vdW-DF-cx predicts that orthorhombic Ti-Co-Ni compound TiCoNi in Imma, no. 74 (remark: doubtful: it includes the strain energy of another functional's geometry) has a mixing enthalpy with respect to Fd$\bar{3}$m TiCo$_{2}$ and Fd$\bar{3}$m TiNi$_{2}$ of 26.74 meV atom⁻¹. DFT-HSE06 predicts that monoclinic K$_{2}$HfF$_{4}$BrCl in Cm, no. 8 (under 1.5 GPa pressure) has a calculated energy gap of 6.69 eV. DFT-PBEsol gives tetragonal ordered LiCl$_{0.5}$I$_{0.5}$ in I$\bar{4}$2d, no. 122 (+1.5% biaxial strain parallel to (001)) an E$_{strain}$ of 0.550 meV atom⁻¹ and an average in-plane normal stress (+ tensile, − compressive) of 0.225 GPa. PET-OMAD-S (machine-learned potential) predicts that tetragonal Ta-Pb compound Ta$_{3}$Pb in P4/mmm, no. 123 (remark: without LO-TO splitting) has a top zone-centre optical mode of 179 cm⁻¹. DFT-r2SCAN gives Pb2SnSiAs4 in I-4 (on the lattice of Cd2SnSiAs4) a lowest q = 0 optical phonon frequency ν$_{opt}$ (minus sign if imaginary) of -61.22 cm⁻¹. DFT-PBEsol gives tetragonal La-Y-Ag-Cu compound LaYAgCu in P4mm, no. 99 a ΔH$_{f}$ of -0.21 eV per atom. DFT-HSE06 predicts that GaAlPAs in R3m (-3% uniaxial strain along [0001]) (remark: without LO-TO splitting) has a top zone-centre optical mode of 454 cm⁻¹. DFT-PBEsol gives rhombohedral Zr-V-Ga compound Zr$_{2}$VGa$_{3}$ in R$\bar{3}$m, no. 166 an electronic density of states near the Fermi level (within about 0.2 eV) of 0.872 states/eV per atom, a spin polarization near the Fermi level of -3.24 %, a Voigt–Reuss–Hill shear modulus of 82.90 GPa, an aggregate Young's modulus Y (VRH) of 206.5 GPa, an elastic constant C$_{11}$ of 230.4 GPa and an elastic constant C$_{12}$ of 75.69 GPa. DFT (LDA) predicts that rhombohedral CdPb$_{3}$Se$_{3}$Te in R3m, no. 160 (remark: without LO-TO splitting) has a top zone-centre optical mode of 189 cm⁻¹. DFT-r2SCAN predicts that ScGaAl in Pmma has a ΔH$_{f}$ of -0.57 eV per atom. DFT-r2SCAN predicts that tetragonal Nb-V-Al compound NbVAl$_{6}$ in P4/mmm, no. 123 has a volume per atom of 15.1 Å³/atom. WC gives cubic Zn-Pt-Sn compound ZnPtSn in F$\bar{4}$3m, no. 216 (using the MgPtSn cell parameters) an electronic density of states near the Fermi level (within about 0.2 eV) of 0.419 states/eV per atom and a mean Fermi speed of 9.971 10⁵ m/s.